DFT results

At the r2SCAN meta-GGA level, a (104) slab of Nb3Cu intermetallic [P4/nmm] shows a γ_surf of 2.22 J/m². At the r2SCAN meta-GGA level, a (010) slab of Sr2Ta2O7 (strontium pyrotantalate) [C2/m] shows a γ_surf of 0.75 J/m². According to r2SCAN meta-GGA, a (001) slab of HfAu intermetallic [P4/nmm] has a γ_surf of 1.49 J/m². At the r2SCAN+rVV10 level, WC-type hafnium monosulfide (10-10) [P-6m2] shows a γ_surf of 2.00 J/m². At the r2SCAN meta-GGA level, a (102) slab of lithiotantite (LiTa3O8) shows a γ_surf of 1.14 J/m². At the r2SCAN+rVV10 level, a (101) slab of hafnium tungsten silicide HfWSi [Pnma] shows a γ_surf of 2.84 J/m². At the r2SCAN meta-GGA level, Nb2SbO6F (010) [Imma] (remark: perhaps lowered by a distortion) shows a γ_surf of 0.23 J/m². At the r2SCAN meta-GGA level, a (013) slab of niobium indium carbide Nb5InC2 [Immm] shows a γ_surf of 2.14 J/m². At the r2SCAN meta-GGA level, the (211) surface of Cs5Te3 [I4/m] (remark: perhaps lowered by a distortion) shows a γ_surf of 0.16 J/m². At the r2SCAN meta-GGA level, the (102) surface of MgBeS2 [I-42d] shows a γ_surf of 0.63 J/m². According to r2SCAN meta-GGA, a (10-10) slab of Pm3Er intermetallic [P63/mmc] has a γ_surf of 0.92 J/m². At the r2SCAN meta-GGA level, the (201) surface of HfNb3C4 [Cmmm] shows a γ_surf of 1.66 J/m².